Calculated properties

HSE06 gives a F–vacancy defect pair (F_i–V_Si) in diamond cubic Si (charge 0, spin 1/2, about Cs symmetry, nucleus: Si with 4 Si at 2.35 to 2.36 Å, 5.82 Å from the atom with the most spin) (remark: the isotropic part lacks core polarization) an A_iso(²⁹Si) of -20.3 MHz and an axial spin-dipolar term b of the ²⁹Si A-tensor (A∥ = a_iso + 2b) of -2.11 MHz.

PBEsol on HSE06 geometries gives Fe at an interstitial site (Fe_i) in 4H-SiC (4H polytype, charge +1, spin 3/2, about C3v symmetry, nucleus: Si with 4 C at 1.86 to 1.94 Å and 1 Fe at 2.48 Å, 2.48 Å from the atom with the most spin, mean of 3 alike) (remark: the isotropic part lacks core polarization) an A_iso(²⁹Si) of -6.00 MHz and an axial spin-dipolar term b of the ²⁹Si A-tensor (A∥ = a_iso + 2b) of 0.71 MHz.